Computed values

polar orthorhombic Pca21 phase of Hf0.5Zr0.5O2 codoped with nitrogen on 3.12% and fluorine on 3.12% of the anion sites, cell and ions relaxed to zero stress, single Hf16Zr16O60N2F2 SQS cell, single-domain state, 1 along the long axis, 3 along P measured from the fluorite phase
functional: HSE06
remark: not checked against measurements
piezoelectric strain coefficient d33: -1.0 pm/V
piezoelectric strain coefficient d31: -3.9 pm/V
piezoelectric strain coefficient d32: -1.9 pm/V
piezoelectric strain coefficient d15: -3.7 pm/V
piezoelectric strain coefficient d24: 5.7 pm/V
d33,f of a substrate-clamped film along the c axis: -2.59 pm/V

polar orthorhombic (Pca21) ZrO2 with Y on 12.5% of the cation sites, Si on 6.25% of the cation sites and compensating vacancies on 3.12% of the O sites, stress-free, one quasi-random Zr26Y4Si2O62 cell, single domain, axis 1 the long one and 3 along the polarization as counted from fluorite
functional: LDA
remark: not checked against measurements; the polar phase is strongly distorted
piezoelectric strain coefficient d33: -2.4 pm/V
piezoelectric strain coefficient d31: 8.2 pm/V
piezoelectric strain coefficient d32: -3.1 pm/V
piezoelectric strain coefficient d15: 5.2 pm/V
piezoelectric strain coefficient d24: 14.6 pm/V
d33,f of a substrate-clamped film along the c axis: -1.25 pm/V

polar orthorhombic HfO2 (space group Pca2_1) with 3.12% of the cations replaced by Mg and 3.12% by W, cell and ions relaxed to zero stress, single Hf30MgWO64 SQS cell, single-domain state, 1 along the long axis, 3 along P measured from the fluorite phase
functional: PBEsol
remark: not checked against measurements
piezoelectric strain coefficient d33: -1.9 pm/V
piezoelectric strain coefficient d31: -3.9 pm/V
piezoelectric strain coefficient d32: -1.7 pm/V
piezoelectric strain coefficient d15: -3.2 pm/V
piezoelectric strain coefficient d24: 7.7 pm/V
d33,f of a substrate-clamped film along the c axis: -3.60 pm/V

wz-ZnO:Na,Y with 16.7% Na and 16.7% Y as percentages of all cation sites, 0 GPa, Zn32Na8Y8O48 quasirandom supercell, single configuration, one polar domain
functional: HSE06
remark: the same calculation in r2SCAN+rVV10 missed its lab check; uncertain, as one strain is very soft; functionals disagree widely
piezoelectric strain coefficient d33: 42.6 pm/V

wurtzite-type ZnS with calcium substituted on 4.17% of the cation sites, 0 GPa, Zn46Ca2S48 quasirandom supercell, single configuration, one polar domain
functional: HSE06
remark: not checked against measurements
piezoelectric strain coefficient d33: 3.1 pm/V
piezoelectric strain coefficient d31: -1.7 pm/V
piezoelectric strain coefficient d15: -4.1 pm/V
d33,f of a substrate-clamped film along the c axis: 1.92 pm/V

polar orthorhombic HfO2 (space group Pca2_1) with 3.12% of the cations replaced by Ca and 3.12% by W, cell and ions relaxed to zero stress, single Hf30CaWO64 SQS cell, single-domain state, 1 along the long axis, 3 along P measured from the fluorite phase
functional: HSE06
remark: not checked against measurements
piezoelectric strain coefficient d33: -1.7 pm/V
piezoelectric strain coefficient d31: -6.4 pm/V
piezoelectric strain coefficient d32: -1.3 pm/V
piezoelectric strain coefficient d15: -4.6 pm/V
piezoelectric strain coefficient d24: 5.6 pm/V
d33,f of a substrate-clamped film along the c axis: -3.58 pm/V

wurtzite-type ZnS with cadmium substituted on 33.3% of the cation sites, 0 GPa, Zn32Cd16S48 quasirandom supercell, single configuration, one polar domain
functional: PBEsol
remark: not checked against measurements
piezoelectric strain coefficient d33: 3.8 pm/V
piezoelectric strain coefficient d31: -2.2 pm/V
piezoelectric strain coefficient d15: -5.8 pm/V
d33,f of a substrate-clamped film along the c axis: 2.15 pm/V

polar orthorhombic (Pca21) ZrO2 with Ba on 6.25% of the cation sites and Ta on 12.5% of the cation sites, stress-free, one quasi-random Zr26Ta4Ba2O64 cell, single domain, axis 1 the long one and 3 along the polarization as counted from fluorite
functional: r2SCAN
remark: not checked against measurements
piezoelectric strain coefficient d33: -2.6 pm/V
piezoelectric strain coefficient d31: -10.8 pm/V
piezoelectric strain coefficient d32: -4.7 pm/V
piezoelectric strain coefficient d15: -7.4 pm/V
piezoelectric strain coefficient d24: 6.3 pm/V
d33,f of a substrate-clamped film along the c axis: -6.24 pm/V